DFT results

1. Ag2S (0 0 1) in P212121, 3.5 Å film: DFT-r2SCAN surface energy 0.44 J/m²
2. In6N2PAs3 in P1, neutral P on the N site (site 2 of 2), 24-atom cell, from the pure elements: DFT-PBEsol formation energy -1.12 eV
3. NbIr in P4/mmm, W substituting for Ir, 1 in 16: DFT-r2SCAN (remark: doubtful) substitution energy 2.02 eV
4. Ca3MgC6 in Pm: DFT-PBEsol hole mass (harmonic mean over directions) 1.195 m_e, shear modulus (Hill average) 18.81 GPa, Young's modulus (Hill average) 51.80 GPa, highest zone-centre vibration of the computed cell 1733 cm⁻¹, Poisson's ratio (Hill average) 0.377, longitudinal speed of sound in a polycrystal 6.399 km/s
5. AlSCl, neutral Cl-on-S antisite in a sheet, 36-atom cell, from the pure elements: DFT-HSE06 (remark: doubtful: it includes the strain energy of another functional's geometry) formation energy 2.63 eV
6. Hf2Ag7Au in Amm2: DFT (LDA) volume 17.0 Å³ per atom
7. Ta2Mo5 (0 0 1) in I4/mmm, 11.1 Å film: DFT-r2SCAN density of states within about 0.2 eV of the Fermi level 1.369 states/eV per atom
8. Pt7Al in Fm-3m, Hg substituting for Al, 1 in 4: MACE-MPA-0 (machine-learned potential) substitution energy 2.67 eV